Q: What does r²SCAN give for CuAuCs$_{4}$As$_{2}$ in C2/m (remark: doubtful)?
A: The mean high-frequency relative permittivity is 6.312 and the zero-frequency electronic refractive index (directional average) is 2.512.

Task: estimate the PBEsol result for Hg$_{3}$PbS$_{4}$ in I$\bar{4}$2m.
Answer: mean high-frequency relative permittivity 8.780 and zero-frequency electronic refractive index (directional average) 2.963

Task: estimate the PBEsol result for LuAlSi2O7 in C2.
Answer: mean high-frequency relative permittivity 3.306 and zero-frequency electronic refractive index (directional average) 1.818

Q: What does HLE16 give for Ca3MgO4 in Cmmm?
A: The mean high-frequency relative permittivity is 3.279 and the zero-frequency electronic refractive index (directional average) is 1.811.

Q: What does PBEsol give for SnBe$_{2}$SiP$_{4}$ in I$\bar{4}$ (+1% biaxial strain in the (001) plane) (remark: doubtful)?
A: The mean high-frequency relative permittivity is 10.68 and the zero-frequency electronic refractive index (directional average) is 3.268.

Q: What does r²SCAN give for Zn$_{3}$MgNa$_{2}$K$_{2}$P$_{4}$ in Fmm2?
A: The mean high-frequency relative permittivity is 7.043 and the zero-frequency electronic refractive index (directional average) is 2.654.

Q: What does PBEsol give for Mg3Hf2TiIr3Ga3 in Imm2 (+3.6% biaxial strain in the (001) plane, other dimensions held) (remark: doubtful)?
A: The mean high-frequency relative permittivity is 21.93 and the zero-frequency electronic refractive index (directional average) is 4.683.

Task: estimate the PBEsol result for SrTeO$_{4}$ in R$\bar{3}$m.
Answer: mean high-frequency relative permittivity 6.494, zero-frequency electronic refractive index (directional average) 2.548 and lowest Γ-point phonon frequency excluding acoustic modes (imaginary reported as negative) 40.89 cm^-1

Q: What does r2SCAN+D3(BJ)-ATM give for NbLu$_{2}$LiO$_{6}$ in R3?
A: The mean high-frequency relative permittivity is 4.024, the zero-frequency electronic refractive index (directional average) is 2.006 and the extraordinary minus ordinary refractive index is -0.062.

Task: estimate the PBEsol result for Bi$_{2}$BaB$_{2}$O$_{7}$ in R32.
Answer: mean high-frequency relative permittivity 4.458, zero-frequency electronic refractive index (directional average) 2.111 and extraordinary minus ordinary refractive index -0.297

Task: estimate the PBEsol result for Tl2CdZnF6 in P4/mmm (+1.2% biaxial strain in the (001) plane).
Answer: mean high-frequency relative permittivity 3.372, zero-frequency electronic refractive index (directional average) 1.836, extraordinary minus ordinary refractive index 0.009 and lowest Γ-point phonon frequency excluding acoustic modes (imaginary reported as negative) -25.71 cm^-1

Q: What does r²SCAN give for YBiO2Se in I4mm?
A: The mean high-frequency relative permittivity is 7.621, the zero-frequency electronic refractive index (directional average) is 2.761 and the extraordinary minus ordinary refractive index is -0.180.